{"compound": "Ba2 Mn1 O6 Ti1", "space_group": "#225", "system": "at the lattice parameters of Ba2ZrMnO6", "method": "r2SCAN meta-GGA", "softest optical mode frequency at q = 0 (negative if unstable) [1/cm]": -296.5}
{"compound": "ordered In0.5Ga0.5As0.25P0.75", "space_group": "#160", "method": "vdW-DF-cx", "remark": "doubtful: it includes the strain energy of another functional's geometry", "ΔE_f [eV per atom]": -0.12}